| compound | symmetry | case | theory | remark | hole mass (harmonic mean over directions) [m_e] |
|---|---|---|---|---|---|
| rhombohedral KAg2PCl6 | R3 | (0001) plane strained biaxially by +2% | r2SCAN | doubtful | 2.547 |
| triclinic PbBiAsSe5 | P-1 | - | HSE06 | doubtful | 0.715 |
| cubic F | I-43m | - | HSE06+D3 | doubtful | 6.676 |
| triclinic C16H4Br4N4 | P-1 | (100) plane strained biaxially by +1.2% | rVV10 | doubtful | 1.112 |
| tetragonal MgSn3O4 | P4mm | external pressure of 2 GPa | r²SCAN+D3(BJ) | - | 1.026 |
| ScAsS4 | I-4 | - | r2SCAN | - | 1.756 |
| orthorhombic Cs2MnF4 | Fmmm | - | PBEsol | doubtful | 6.837 |
| triclinic C8H26Al2N4 | P-1 | - | r²SCAN+D4 | doubtful: the cell isn't fully relaxed | 2.987 |